| Compound | System | Theory | Remark | Thermodynamic threshold (T = 0 K) [eV] |
|---|---|---|---|---|
| gas-phase dissociative ionization e⁻ + GaMeF2 → GaMeF⁺ + F + 2 e⁻ | - | PBE0-D3(BJ)//ωB97X-D3(BJ) | not checked against measurements | 12.62 |
| gas-phase dissociative ionization e⁻ + ZnCl(OiPr) → ZnCl⁺ + OiPr + 2 e⁻ | - | CCSD(T)//ωB97X-D3(BJ) | not checked against measurements | 12.74 |
| gas-phase dissociative ionization e⁻ + TiCp(NH2)3 → Ti(NH2)3⁺ + Cp + 2 e⁻ | - | PBE0-D3(BJ)//ωB97X-D3(BJ) | not checked against measurements | 9.57 |
| gas-phase ion-pair formation e⁻ + OSiMe3 → SiMe3⁺ + O⁻ + e⁻ | parent molecule: trimethylsiloxyl radical | r2SCAN-D4//ωB97X-D3(BJ) | not checked against measurements | 9.81 |
| gas-phase dissociative ionization e⁻ + TiMe2 → TiMe + CH3⁺ + 2 e⁻ | - | PBE0-D3(BJ)//ωB97X-D3(BJ) | not checked against measurements | 12.59 |
| GeH2(CF3) + H⁻ channel of DEA to gaseous GeH3(CF3) | - | B2GP-PLYP-D3(BJ)//ωB97X-D3(BJ) | not checked against measurements | 3.06 |
| gas-phase dissociative ionization e⁻ + PH2(OtBu) → PH(OtBu) + H⁺ + 2 e⁻ | - | r2SCAN-D4//ωB97X-D3(BJ) | not checked against measurements | 16.69 |
| gas-phase electron-impact dissociative ionization SiCl(OH) + e⁻ → OH⁺ + SiCl + 2e⁻ | - | r2SCAN-D4//ωB97X-D3(BJ) | not checked against measurements | 18.14 |